Calculated properties

When the reaction P-O + CH3OH → P-OCH3 + H-O of one molecule with one P-O bond in BPSG dielectric containing three boron and two phosphorus atoms per 14 silicon atoms (represented by Si28B6P4O75) (at one 1.57 Å bond picked as typical, with the attacked P bonded to 4 O, and the leaving O to 1 P and 1 Si at an angle of 123° to the bond, in the product) is calculated with r²SCAN+rVV10 (remark: the glass is a bond-switching model), the Bader charge of the attacked P is 3.75 e, the Bader charge of the leaving O is -1.46 e, the Bader charge of the molecule's O is -1.36 e and the Bader charge of the transferred H is 0.66 e. When the reaction P=O + HCl → P(Cl)-OH of one molecule with one P=O bond in Si32P4O74 supercell representing PSG with Si/P = 8 (at one 1.45 Å bond picked as typical, with the attacked P bonded to O at 1.45, O at 1.55, O at 1.55 and O at 1.59 Å, and the double bond's O to 1 P, at the transition state) is calculated with r²SCAN+rVV10 (remark: the glass is a bond-switching model), the Bader charge of the attacked P is 3.60 e, the Bader charge of the double bond's O is -1.43 e, the Bader charge of the molecule's Cl is -0.59 e and the Bader charge of the transferred H is 0.67 e.